## the reaction CH4* → CH3* + H* on Mo(321) precovered with 5.4 C per nm², 1.11 nm² cell
harmonic transition-state theory on r2SCAN+rVV10//rev-vdW-DF2 results
remark: the same calculation in rev-vdW-DF2 missed its lab check on clean surfaces' barriers; the layer has a lower arrangement that the search missed; the surface itself rearranges; counts from the reactant's rearranged layer; any barrier to entering the layer is left out
decadic logarithm of the reactive sticking coefficient at 300 °C in the absence of blocking by the layer: -0.1

## the reaction Ru(PhEt)(chd)* → Ru(PhEt)* + chd* on Ru(0001) precovered with 1.3 PhEt per nm², 1.59 nm² cell, PhEt: ethylbenzene, chd: 1,3-cyclohexadiene
harmonic transition-state theory on r2SCAN+rVV10//rev-vdW-DF2 results
remark: the same calculation in rev-vdW-DF2 missed its lab check on clean surfaces' barriers; the path may rise further; any barrier to entering the layer is left out; only an estimate, as no saddle converged; may be too fast, as any rise to the separated fragments isn't counted
decadic logarithm of the reactive sticking coefficient at 300 °C in the absence of blocking by the layer: 0.0

## reaction RhCp(CO)2* → RhCp(CO)* + CO* on Rh(111) precovered with 10.2 O per nm², 1.57 nm² cell
harmonic transition-state theory on RPBE//rev-vdW-DF2 results
remark: may be too fast, as any rise to the separated fragments isn't counted
decadic logarithm of the reactive sticking coefficient at 300 °C in the absence of blocking by the layer: -10.6

## the reaction Ir(acac)3* → Ir(acac)2* + acac* on Ir(111) precovered with 1.2 acac per nm², 1.61 nm² cell, acac: acetylacetonate
harmonic transition-state theory on RPBE//rev-vdW-DF2 results
remark: the barrier may be far too high, as the path may not begin at the reactant's lowest pose; any barrier to entering the layer is left out; DFT didn't follow the whole path; may be too fast, as any rise to the separated fragments isn't counted
decadic logarithm of the reactive sticking coefficient at 300 °C in the absence of blocking by the layer: -46.1